Computed values

When ClF (space group P21/c) (at 4.5 GPa) is calculated with EV93, the calculated lowest direct band-gap energy E_dir is 2.376 eV.
When In5Al2As4Sb3 (space group R3m) is calculated with r²SCAN+D3(BJ), the formation energy from the elements is -0.29 eV/atom.
When Mg2CdZn2Se5 (space group R3m) is calculated with DFT-PBEsol, the C13 is 35.95 GPa, the C33 is 94.12 GPa, the C44 is 15.13 GPa, the polycrystalline Poisson's ratio ν (Hill average) is 0.345, the speed of sound (longitudinal, polycrystalline) is 4.153 km s⁻¹ and the vt (polycrystal) is 2.019 km s⁻¹.
When Li2SrSnTe3Se (space group Cm) is calculated with DFT-r2SCAN (remark: doubtful), the ε(0) is 11.9.
We ran LDA+SOC on LaRu2SiAs (space group I4mm) and found that its calculated band gap is 0.00 eV.
We ran spline MEAM (force field) on silicon-III (+1.5% equibiaxial strain in (110), other strain components zero) (remark: without LO-TO splitting) and found that its highest optical phonon frequency at Γ is 529 cm^-1. As measured, unstrained Si (diamond, Fd-3m) has a highest zone-centre phonon of 520.2 cm⁻¹ (single crystal, 298 K, Raman scattering).
When TaNi6In (space group P4/mmm) is calculated with DFT-HSE06, the min. optical phonon freq. at Γ (imag. as negative) is 112.1 cm^-1.
We ran DFT-HSE06 on iridium (Ir) (space group R-3m) and found that its min. optical phonon freq. at Γ (imag. as negative) is 104.3 cm^-1.
We ran r²SCAN+SOC on MoWAl (space group Fmm2) and found that its electronic density of states near the Fermi level (within about 0.2 eV) is 0.729 states/eV per atom.
When HfPdCuSn2 (space group I-4m2) is calculated with DFT (LDA), the atomic volume is 18.4 Å³ per atom.
When Ga3AlSb4 (space group P-43m) is calculated with CAM-B3LYP, the calculated lowest direct band-gap energy E_dir is 3.056 eV.
When BiSbSe3 (space group Pmn2_1) is calculated with r²SCAN+rVV10, the calculated band gap is 0.96 eV.